Computed values

(100) CaAuGa surface (C2/m), 7.7 Å thin film | PBEsol | work function Φ 2.93 eV
RhPt2Pd8 (C2/m), (001) surface, 17.7 Å film | r2SCAN | work function Φ 4.91 eV
NiAu$_5$, (100)-oriented film, approximately 13 Å in thickness, {100}-oriented in the parent tetragonal frame, zinc in place of the outermost gold | HSE06 | work function Φ 3.97 eV
Zr2CoGa (P21/m), (010) surface, 5.6 Å film | PBEsol | work function Φ 4.00 eV
(10$\bar{1}$0) HfTiSi surface (P$\bar{6}$2m), 18.0 Å thin film | PBEsol | work function Φ 3.89 eV
(100) ScCoBN surface (P4/nmm), 8.2 Å thin film | r2SCAN | work function Φ 3.98 eV
(11$\bar{2}$0) TiAlN$_2$ surface (R$\bar{3}$m), 8.7 Å thin film | LDA | work function Φ 4.06 eV
(11$\bar{2}$0) WMoCrC$_3$ surface (P3m1), 5.7 Å thin film | r²SCAN+rVV10 | work function Φ 4.53 eV